{"compound": "Pd₅Ag₄", "space_group": "I4/mmm", "system": "(100) surface, 16.8 Å film", "method": "DFT (r2SCAN)", "mean distance to the nearest neighbour [Å]": 2.773, "distance between the film's outermost nuclei [Å]": 15.64, "shortest distance between two atoms [Å]": 2.725}
{"compound": "Mg2IrAl3", "space_group": "P63/mmc", "system": "(10-10) surface, 4.5 Å film", "method": "r2SCAN+D3(BJ)-ATM", "work function [eV]": 3.88}
{"compound": "In5GaP2Sb4", "space_group": "Pmm2", "system": "neutral Ga interstitial, 24-atom cell, from the pure elements", "method": "hybrid DFT (HSE06)", "remark": "doubtful: it includes the strain energy of another functional's geometry", "defect formation energy [eV]": 1.80}
{"compound": "Zr₃RuFe₂", "space_group": "P4/mmm", "system": "(101) surface, 12.0 Å film", "method": "DFT (PBEsol)", "calculated band gap [eV]": 0.00}